Calculations on a neutral O vacancy in NaCd2GaO4 (I-42m) (40-atom cell, from the pure elements) with LDA (remark: doubtful: it includes the strain energy of another functional's geometry) yield a formation energy of 3.53 eV.
Calculations on Ti5Co7(10-10) (P-3m1, No. 164) (12.4 Å film) with r2SCAN (remark: doubtful) yield a net magnetic moment of 0.42 μB/atom.
With HISS, we obtain for KLiRhF6(11-20) (P312, No. 149) (10.5 Å film) a net magnetic moment of 0.11 μB/atom.
With r²SCAN+SOC, we obtain for Hf3C2N (P-3m1, No. 164) a density of states within about 0.4 eV of the Fermi level of 0.145 states/eV per atom.
Calculations on Cs substituting for Rb (Cs_Rb) (12-fold site) in Rb3ErP2O8 (P-3m1, No. 164) (16.7% Cs) with r2SCAN yield a net spin moment of the cell of 6 μB and a largest spin moment on one atom of 2.922 μB.
With r2SCAN, we obtain for RhPdAgIn(110) (F-43m, No. 216) (6.7 Å film) a mean distance to the nearest neighbour of 2.721 Å, a distance between the film's outermost nuclei of 4.766 Å and a shortest distance between two atoms of 2.681 Å.
Calculations on Zn2TaN3(100) (Cmc2_1, No. 36) (4.9 Å film) with PBEsol yield an electron affinity of 3.64 eV.
With HISS, we obtain for Sr5Ca (P-62m, No. 189) a bulk modulus of 12 GPa.
Calculations on N substituting for O (next to 1 Mg, 2 Sn and 1 Zn) in MgZn3Sn2O8 (C2/m) (1 in 16) with HSE06 (remark: doubtful: it includes the strain energy of another functional's geometry) yield a substitution energy of 5.03 eV.
With PBEsol, we obtain for Ba2GaAsP (Pmmn) a bulk modulus of 37 GPa.
Calculations on Si substituting for Bi in Sc4BBi2 (I4/mmm) (1 in 10) with r2SCAN yield a lattice constant a of 4.587 Å, a lattice constant c of 15.01 Å, a mean distance from the doped site to its 9 nearest neighbours of 3.012 Å and a change in volume per atom of -1.402 %.
With HSE06+D3, we obtain for Bi6Se4S2Te3 (Cm, No. 8) a volume of 30.4 Å³/atom.
Calculations on Ba2NiGe (R3m, No. 160) with PET-OMat-S (machine-learned potential) (remark: without LO-TO splitting) yield a highest zone-center phonon frequency of 164 cm-1.
Calculations on a neutral Cu vacancy (V_Cu) in LaCuZnGa2 (I-4m2, No. 119) (25-atom cell, from the pure elements) with BEEF-vdW (remark: doubtful: it includes the strain energy of another functional's geometry) yield a formation energy of 0.99 eV.
Calculations on Ca substituting for Na (Ca_Na) in CsNaPH (P3m1, No. 156) (1 in 9) with TASK (remark: doubtful) yield a calculated widest gap near the Fermi level of 1.459 eV.
With r2SCAN, we obtain for a neutral Al vacancy in SrYAl4 (F-43m) (24-atom cell) a mean outward shift of the defect site's first shell of neighbours of 0.045 Å and a largest shift of a host atom of 0.090 Å.
With optB86b-vdW, we obtain for P substituting for O in wurtzite BeO (P63mc) (1 in 36) a net spin moment of the cell of 1 μB and a largest spin moment on one atom of 0.325 μB.
With PBEsol, we obtain for C substituting for O (C_O) in zircon (ZrSiO4) (1 in 24) a net spin moment of the cell of 2 μB and a largest spin moment on one atom of 0.858 μB.
Calculations on Ti substituting for Hf (Ti_Hf) (next to 6 N) in Hf2VCN2 (P3m1, No. 156) (1 in 8) with r2SCAN (remark: doubtful: the cells may differ in a second way, such as a distortion that only some of them made, so their differences needn't come from the stated change) yield a density of states within about 0.4 eV of the Fermi level of 0.346 states/eV per atom.
With SevenNet-l3i5 (machine-learned potential), we obtain for Cu2CdIn2Se5 (Cm) a shear modulus (Hill average) of 17.73 GPa, a Young's modulus (Hill average) of 47.79 GPa, a Poisson's ratio (Hill average) of 0.348, a longitudinal speed of sound in a polycrystal of 3.730 km/s, a transverse speed of sound in a polycrystal of 1.802 km/s and an elastic Debye temperature of 202.8 K.
With r²SCAN+D3(BJ), we obtain for a 2D sheet of Ti3VTe8 (R-3m, No. 166) (2 layers) a mean distance to the nearest neighbour of 2.750 Å, a height between the outermost atoms of 10.34 Å and a mean spacing of the layers of 6.880 Å.
Calculations on Sb substituting for S (Sb_S) (site 1 of 3) in Zn8S3Se4Te (Pm, No. 6) (1 in 6) with r2SCAN yield a lattice constant a of 6.891 Å, a lattice constant b of 3.993 Å, a lattice constant c of 13.21 Å, a mean distance from the doped site to its 4 nearest neighbours of 2.553 Å and a change in volume per atom of 2.242 %.
Calculations on LaIrH6 (R-3m) with DSH yield a calculated widest gap near the Fermi level of 3.637 eV and a calculated gap between filled and empty levels of 3.637 eV.
Calculations on a neutral Ta-on-Pt antisite (next to 9 Pt and 3 Ta) in TaPt7 (C2/m) (32-atom cell) with PBEsol yield a density of states within about 0.4 eV of the Fermi level of 0.683 states/eV per atom.